Formula & Space group & System & Method & Remark & Result \\
\hline
orthorhombic CdInAlO4 & Imma & - & DFT (r2SCAN) & - & formation energy per atom -2.2 eV atom⁻¹ \\
hexagonal RbIn2TlSe4 & P-6m2 & - & DFT (r2SCAN) & - & ε(0) 19 \\
1T-HfS2 & P-3m1 & uniaxial strain ∥ [11-20]: +1.5% & r2SCAN+D3(BJ) & - & average strain perpendicular to the loading direction -0.275 % \\
Mg2Al2S3Te2 & P-3m1 & - & optB86b-vdW & - & formation energy per atom -1.1 eV atom⁻¹ \\
orthorhombic CeCoGe3 & Fmm2 & - & DFT (r2SCAN) & doubtful: a label or description may not fit the structure that was computed & a 6.062 Å; unit-cell edge length b 6.064 Å \\
rhombohedral Na4ZnAs2 & R-3m & - & DFT-PBEsol & doubtful & average ε∞ 6.485; long-wavelength refractive index n∞ averaged over polarisation directions 2.547 \\
monoclinic AgCdGaSe3 & Cm & - & hybrid DFT (HSE06) & - & atomic volume 26 Å³/atom \\
tetragonal Ti4CoAg & P4/mmm & - & r2SCAN+rVV10 & - & electronic density of states near the Fermi level (within about 0.2 eV) 0.571 states/eV per atom; degree of spin polarisation around EF 6.93 %; highest spin moment of any atom 1.159 Bohr magnetons \\
Cu2HgSiSTeSe2 & Cm & - & HSE03 & - & calculated energy band gap 0.8 eV \\
tetragonal SrGaAlS4 & P4/nbm & - & PET-OMat-S (machine-learned potential) & without LO-TO splitting & highest Γ-point phonon frequency 469 1/cm \\
MgRh2Ga & Fm-3m & - & PET-OMat-S (machine-learned potential) & - & atomic volume 14 Å³/atom \\
CaYPdAg & F-43m & - & DFT (r2SCAN) & - & electron-phonon coupling constant λ 0.323; electron mean free path λ (300 K) 9.386 nm \\